Computed values

Ru2Ir3Zn [P4/mmm] was studied in PET-OMAD-S (machine-learned potential), where its lowest optical phonon at the zone centre (negative if imaginary) equals 77.53 cm⁻¹. rhombohedral Zr<sub>4</sub>C<sub>3</sub>P [R-3m, no. 166] was studied in GGA-PBEsol, where its lowest optical phonon at the zone centre (negative if imaginary) equals 121.6 cm⁻¹. Within GGA-PBEsol, monoclinic Cs<sub>3</sub>Rb<sub>2</sub>I<sub>5</sub> [C2/m, no. 12] is found to have a lowest optical phonon at the zone centre (negative if imaginary) of 26.29 cm⁻¹. Within PET-OMat-S (machine-learned potential), Ti3TaGa2C2 [P3m1] is found to have a lowest optical phonon at the zone centre (negative if imaginary) of 76.96 cm⁻¹. monoclinic YCuSTe [P2<sub>1</sub>/c, no. 14] was studied in GGA-PBEsol, where its lowest optical phonon at the zone centre (negative if imaginary) equals 57.06 cm⁻¹. tetragonal BaZn<sub>3</sub>Ga [I4mm, no. 107] was studied in PET-MAD-S 1.6 (machine-learned potential), where its lowest optical phonon at the zone centre (negative if imaginary) equals 55.81 cm⁻¹. Within PET-MAD-S 1.6 (machine-learned potential), monoclinic Rb<sub>2</sub>SnZn<sub>2</sub>Te<sub>4</sub> [C2/m, no. 12] is found to have a lowest optical phonon at the zone centre (negative if imaginary) of 41.99 cm⁻¹. hexagonal V<sub>4</sub>InAlC<sub>2</sub> [P-6m2, no. 187] was studied in GGA-PBEsol, where its lowest optical phonon at the zone centre (negative if imaginary) equals 83.89 cm⁻¹. hexagonal TaW<sub>2</sub>MoN<sub>4</sub> [P-6m2, no. 187] was studied in PET-OMat-S (machine-learned potential), where its lowest optical phonon at the zone centre (negative if imaginary) equals 84.01 cm⁻¹. Within GGA-PBEsol, monoclinic Cu<sub>2</sub>CdGeS<sub>3</sub>Te [Cm, no. 8] is found to have a lowest optical phonon at the zone centre (negative if imaginary) of 51.75 cm⁻¹. MgSiPAs [Cc] was studied in SevenNet-l3i5 (machine-learned potential), where its lowest optical phonon at the zone centre (negative if imaginary) equals 84.20 cm⁻¹. Within GGA-PBEsol, tetragonal Co<sub>4</sub>PtAl<sub>5</sub> [P4/mmm, no. 123] is found to have a lowest optical phonon at the zone centre (negative if imaginary) of 63.00 cm⁻¹.